Task: estimate the DFT (r2SCAN) result for Rb4Te3Se (No. 6) (constrained to the Cs4Te3Se lattice).
Answer: computed minimum direct energy gap 1.184 eV

Task: estimate the DFT-PBEsol result for CoNiCuAl (No. 99) (constrained to the RuNiCuAl lattice).
Answer: DOS near E_F (about ±0.2 eV) 1.070 states/eV per atom, Fermi velocity averaged over the Fermi surface 2.246 10⁵ m/s, spin polarization near E_F -64.15 % and maximum spin magnetic moment on a single atom 1.706 μB

Q: What does rMS-RPBEl give for TaAg8 (No. 139)?
A: The DOS near E_F (about ±0.2 eV) is 0.394 states/eV per atom.

Task: estimate the DFT-PBEsol result for Ni5CuIn4 (No. 123).
Answer: atomic volume 14 A^3/atom

Q: What does DFT (r2SCAN) give for IrGe (No. 62)?
A: The DOS near E_F (about ±0.2 eV) is 0.510 states/eV per atom.

Q: What does SevenNet-0 (machine-learned potential) give for Mo4Ir2PtAg (No. 25)?
A: The atomic volume is 15 A^3/atom.

Q: What does DFT (LDA) give for VW2Se4Te2 (No. 156) (constrained to the TaW2Se4Te2 lattice)?
A: The magnetic moment per atom is 0.1 Bohr magnetons per atom.

Task: estimate the HSE06+BSE result for CsScMgF6 (No. 149).
Answer: E_b^exc of the direct-exciton ground state 3.435 eV, energy of the lowest optically active exciton 6.148 eV and index of refraction at 589 nm (excitons included) 1.492

Task: estimate the MS0 result for MoNi3 (Pmmn) (+2.4% biaxial strain in the (001) plane, other dimensions held).
Answer: DOS near E_F (about ±0.2 eV) 0.768 states/eV per atom

Task: estimate the DFT-PBEsol result for a nanosheet of MgGe12.
Answer: formation energy from the elements 0.6 eV per atom

Task: estimate the DFT-PBEsol result for WCo3 (No. 223) (ISPIN = 1).
Answer: DOS near E_F (about ±0.2 eV) 2.240 states/eV per atom and energy relative to the ferromagnetically initialized state 86.08 meV per Co atom

Q: What does HSE03 give for Ag3CuSe2 (No. 155) (-1.5% (11-20) biaxial strain, out-of-plane dimension fixed)?
A: The computed minimum direct energy gap is 0.634 eV, the total energy per atom referenced to zero strain is 4.436 meV/atom and the mean biaxial stress (tension positive) is -2.276 GPa.

Task: estimate the DFT (r2SCAN) result for V3NiS6 (No. 148).
Answer: formation energy from the elements -1.0 eV per atom

Q: What does SCAN+rVV10 give for fcc Ar (under biaxial strain of +1.6% in the (111) plane)?
A: The computed minimum direct energy gap is 9.509 eV.
Experimentally, unstrained Ar (solid, Fm-3m) has a band gap of 14.16 eV (4.2 K, exciton absorption series limit).

Task: estimate the MGGAC result for Co2Au3In2Bi (Pmm2).
Answer: DOS near E_F (about ±0.2 eV) 0.357 states/eV per atom, spin polarization near E_F -14.48 % and maximum spin magnetic moment on a single atom 1.724 μB

Q: What does MACE-MPA-0 (machine-learned potential) give for CdPd5Zn2 (No. 123)?
A: The formation energy from the elements is -0.4 eV per atom.